r2SCAN gives AlTa2B6 (space group P6/mmm, #191) an absorption of a small sphere in water (400 to 700 nm) of 14 μm²/μm³ and an absorption of a small sphere in water (700 to 1350 nm) of 5.1 μm²/μm³.

r2SCAN predicts that LaAl3H12 (space group R-3m) has a mean electron effective mass of 2.00 m_e.

HSE06 predicts that C12H16N2O5S (space group P-1) has a calculated band gap of 4.56 eV.

r2SCAN predicts that Sc3YO6 (space group P21/m, #11) has a bulk modulus of 182 GPa.